Computed values

a (11-20)-oriented Rb3NaRu2O8 surface [P-3m1] was studied in r²SCAN, where its ionization potential equals 4.51 eV. Within HSE06, BaGe7N10 [Pc] is found to have an atomic volume of 13.9 Å³ per atom.